PBEsol gives Y4SeO2 (space group R-3m) (-0.5% biaxial strain in the (11-20) plane) a DOS near E_F (about ±0.2 eV) of 0.548 states/eV per atom, a strain energy per atom of 0.600 meV atom⁻¹ and an average in-plane normal stress (+ tensile, − compressive) of -1.003 GPa.
r2SCAN predicts that Mn4NiAl5 (space group P4/mmm) (-1% biaxial strain in the (100) plane) has a DOS near E_F (about ±0.2 eV) of 0.455 states/eV per atom, a degree of spin polarisation around E_F of -25.79 %, a largest local magnetic moment (spin contribution) of 2.803 μB, a strain energy per atom of 2.510 meV atom⁻¹ and an average in-plane normal stress (+ tensile, − compressive) of -2.971 GPa.
WC predicts that CaAuAg3 (space group I4mm) has a DOS near E_F (about ±0.2 eV) of 0.392 states/eV per atom.
LDA gives ReB3 (space group R-3m) (+1.5% biaxial strain in the (0001) plane) a DOS near E_F (about ±0.2 eV) of 0.354 states/eV per atom.
r2SCAN+SOC gives Ti2NbAl (space group P4/mmm) a DOS near E_F (about ±0.2 eV) of 0.995 states/eV per atom and a mean magnitude of the group velocity on the Fermi surface of 3.592 10⁵ m/s.
rSCAN gives Cr2N (space group P4_2/mnm) a DOS near E_F (about ±0.2 eV) of 1.148 states/eV per atom.
HSE06 predicts that hcp Lu (+1.5% uniaxial strain along [11-20]) has a DOS near E_F (about ±0.2 eV) of 1.548 states/eV per atom, a mean magnitude of the group velocity on the Fermi surface of 3.174 10⁵ m/s, a strain energy per atom of 1.196 meV atom⁻¹ and a tension-positive uniaxial stress of 0.889 GPa.
HSE06 gives PbSi3CGe3 (space group P3m1) a DOS near E_F (about ±0.2 eV) of 0.029 states/eV per atom.
r2SCAN gives AuAg2SnBi (space group P3m1) a DOS near E_F (about ±0.2 eV) of 0.412 states/eV per atom.
MN12-L gives HgF (space group F-43m) a DOS near E_F (about ±0.2 eV) of 0.381 states/eV per atom and a mean magnitude of the group velocity on the Fermi surface of 6.398 10⁵ m/s.
LDA predicts that CuNb (space group Pm-3m) has a DOS near E_F (about ±0.2 eV) of 0.653 states/eV per atom and a mean magnitude of the group velocity on the Fermi surface of 4.414 10⁵ m/s.
optB86b-vdW predicts that Mn2IrCo2PdGa2 (space group P-4m2) (at 2 GPa) has a DOS near E_F (about ±0.2 eV) of 0.364 states/eV per atom, a degree of spin polarisation around E_F of 62.35 % and a largest local magnetic moment (spin contribution) of 3.242 μB.